Simulation summary

[r2SCAN meta-GGA] cubic hafnium carbide (HfC) in Fm-3m, cubic, Si solute, chemical potentials bounded by the elemental phases or spontaneous vacancy formation, competing compounds not considered (remark: this method missed its lab check): equilibrium activation energy for diffusion by the C vacancy mechanism, relative to its most stable site (Hf-rich limit) = 3.01 eV, C-rich equilibrium activation enthalpy of diffusion via V_C, with its most stable site as the zero of energy = 4.46 eV
[r2SCAN meta-GGA] cubic zirconium carbide (ZrC) in Fm-3m, cubic, Sb solute, chemical potentials bounded by the elemental phases or spontaneous vacancy formation, competing compounds not considered (remark: this method missed its lab check): equilibrium activation energy for diffusion by the C vacancy mechanism, relative to its most stable site (Zr-rich limit) = 3.27 eV, C-rich equilibrium activation enthalpy of diffusion via V_C, with its most stable site as the zero of energy = 5.10 eV
[RPBE on r²SCAN geometries] MoC in P-6m2, dissolved Ga, rich limits set by the pure elements or spontaneous vacancies, ignoring other compounds (remark: the same calculation in r2SCAN missed its lab check): equilibrium activation energy for diffusion by the C vacancy mechanism, relative to its most stable site (Mo-rich limit) = 3.68 eV, C-rich equilibrium activation enthalpy of diffusion via V_C, with its most stable site as the zero of energy = 4.79 eV
[RPBE on r²SCAN geometries] cubic titanium carbide (TiC) in Fm-3m, cubic, Cd solute, chemical potentials bounded by the elemental phases or spontaneous vacancy formation, competing compounds not considered (remark: the same calculation in r2SCAN missed its lab check): equilibrium activation energy for diffusion by the C vacancy mechanism, relative to its most stable site (Ti-rich limit) = 2.79 eV, C-rich equilibrium activation enthalpy of diffusion via V_C, with its most stable site as the zero of energy = 3.29 eV